Simulation summary

CCSD(T)//PBE0-D3(BJ) predicts that the gas-phase reaction Se(iPr)Cl → SeCl + iPr has a bond dissociation enthalpy at 298 K of 258.2 kJ/mol. B3LYP-D4/C-PCM predicts that the breaking of the Si–O bond by an aqueous F⁻ ion in a SiF3-OSi(NH2)3 cluster representing silicon oxynitride (3 further explicit waters, etchant at 1 mol/L, associative path) (remark: this method missed its lab check) has a Gibbs energy rise at 25 °C (between the two points that set ωB97M-V's barrier) of 47.7 kJ/mol. ωB97M-V/SMD//B3LYP-D4 gives the first intermediate in the aqueous cleavage of the Ge-N bond of Ge(OH)3-NH2 (a cluster model of the oxidised surface of a nitride of Ge) by HF2⁻ (3 further explicit waters, etchant at 1 mol/L, associative path; at this point: adduct) a Ge-N Wiberg bond order (bond to the leaving group) of 0.46, an intrinsic atomic orbital charge on the central Ge of 1.74 e, an intrinsic atomic orbital charge on the leaving N of -0.75 e and a Ge-F Wiberg bond order (new bond) of 0.47. r²SCAN-D4//ωB97X-D3(BJ) predicts that the SiH3CH2SiH2 + H channel of gas-phase CH2(SiH3)2 dissociation (parent molecule: 1,3-disilapropane) (remark: not checked against measurements) has a bond dissociation energy at 0 K of 3.70 eV.